{"formula": "polar o-phase (Pca21) HfO2 (010) film with 4 layers of metal ions and vacuum on both sides", "case": "polar axis [001], no adsorbates", "xc": "r²SCAN+rVV10", "remark": "not checked against measurements; it may have no barrier to the lower form; only metastable", "layer-resolved ECoN averaged over both slab faces, cation layer 1 from the surface": 5.4, "layer-resolved ECoN averaged over both slab faces, cation layer 2 from the surface": 6.9}
{"formula": "a free-standing (011) film of 8 cation layers cut from monoclinic (P21/c) ZrO2", "case": "with 1 × (O replaced by NH) on each face per 38 Å² cell", "xc": "r²SCAN+rVV10", "remark": "not checked against measurements", "layer-resolved ECoN averaged over both slab faces, cation layer 1 from the surface": 5.3, "layer-resolved ECoN averaged over both slab faces, cation layer 2 from the surface": 6.2, "layer-resolved ECoN averaged over both slab faces, cation layer 3 from the surface": 6.8, "layer-resolved ECoN averaged over both slab faces, cation layer 4 from the surface": 6.8}
{"formula": "unsupported (100) nanosheet comprising 7 cationic layers of t-Hf0.5Zr0.5O2 (P42/nmc)", "case": "indexed with a = 3.6 Å, b = 3.6 Å, c = 5.2 Å, alternating Hf/Zr layers, no adsorbates", "xc": "r²SCAN+rVV10", "remark": "not checked against measurements; the film left that phase as it relaxed, and what it became depends on the search", "layer-resolved ECoN averaged over both slab faces, cation layer 1 from the surface": 5.7, "layer-resolved ECoN averaged over both slab faces, cation layer 2 from the surface": 6.7, "layer-resolved ECoN averaged over both slab faces, cation layer 3 from the surface": 6.0, "layer-resolved ECoN averaged over both slab faces, cation layer 4 from the surface": 7.3}